Simulation summary

TiRhSi (Pnma, orthorhombic) by PET-OMat-S (machine-learned potential) → ΔHf -1.0 eV atom⁻¹
In₆Al₂PtO₈ (Fm3̄m, cubic) by HSE06 → ΔHf -1.8 eV atom⁻¹